Computed values

In5P3S3 (Pmm2, No. 25) was studied in GW (G₀W₀@HSE06), where its computed band gap equals 2.04 eV.
the (21-1) Rb2AsCl5 surface (P2_1/c, No. 14) was studied in r2SCAN+rVV10, where its surface energy σ equals 0.23 J m⁻².
YAG (yttrium aluminum garnet) (Ia-3d, No. 230) was studied in derived from DFT (r2SCAN), where its Eg (r2SCAN starting point of G0W0) equals 5.10 eV.
Bi12ZrO20 sillenite was studied in r2SCAN, where its bulk modulus equals 59 GPa.
Cu2MgSiTe3S (Cm, No. 8) (carriers: electrons) was studied in PBEsol, with the gap widened to HSE06's, where its electronic dielectric constant with a scissor shift to the HSE06 band gap equals 8.0 and its static dielectric constant ε0 with a scissor correction to the HSE06 gap equals 10.1.
Within r2SCAN, Fe3GaGe2 (P6/mmm, No. 191) is found to have a formation energy per atom of -0.08 eV per atom.
Within r2SCAN, LuNi4As2 (P42/mnm) is found to have a volume of 13.5 Å³ per atom.
The (102) surface of Cs2MoS4 (Pnma) was studied in r2SCAN+rVV10, where its surface energy σ equals 0.24 J m⁻².
Tl2ZrSe3 (P2_1/m, No. 11) was studied in HSE06, where its computed smallest direct band-gap energy Eg,dir equals 1.04 eV and its computed Eg (with SOC) equals 0.96 eV.
Within r2SCAN, Nb2CS MAX phase (P63/mmc) is found to have a net spin moment of 0.00 Bohr magnetons per atom.
Within r2SCAN, NiP4 (P2_1/c, No. 14) is found to have a net spin moment of 0.00 Bohr magnetons per atom.
Within harmonic phonons (r2SCAN+U, with PBEsol+U's Born charges), V3MoO6 (R3, No. 146) is found to have a lowest optical phonon frequency at Γ from r2SCAN+U (negative if imaginary) of 205 cm^-1, an ω_max(Γ) (r2SCAN+U, no LO-TO splitting) of 655 cm^-1, a min ωph(q) over cell-doubling q (r2SCAN+U, < 0 if imaginary) of 79 cm^-1, a maximum phonon frequency ω_max calculated with r²SCAN+U of 671 cm^-1, an average phonon frequency (r2SCAN+U) of 368 cm^-1 and a ratio of upper to lower edge of the lowest phonon band gap (r2SCAN+U, 1 if no gap) of 1.02.
Within HSE06, double perovskite Ca2NiWO6 is found to have a computed band gap of 4.23 eV.
Within PBEsol+DMFT at 600 K with a fixed double counting, Mn2Co3Si (P63/mmc) (double counting: fixed, bands: pbesol, kelvin: 600) is found to have a magnetic-ion character at the poorer band edge in DMFT, set to 0 if gapless or if a wide band determines the gap of 0.00 % and an average long-lived magnetic moment of the Mn atoms from DMFT of 3.47 Bohr magnetons.
Y4SbTe3 (I4/mmm) (compare: mixture) was studied in BEEF-vdW, where its BEEF-vdW formation energy equals -1.267 eV per atom, its BEEF-vdW ensemble standard deviation of the formation energy equals 0.202 eV per atom, its ensemble spread of the energy of decomposition into competing phases equals 5 meV per atom and its ensemble fraction with E < E(competing-phase mixture) equals 1 %.
Within AFQMC on cohesion (against r2SCAN), Ba2ZnWO6 (Fm-3m) is found to have an auxiliary-field quantum Monte Carlo correction to the cohesive energy of 0.00 eV per atom.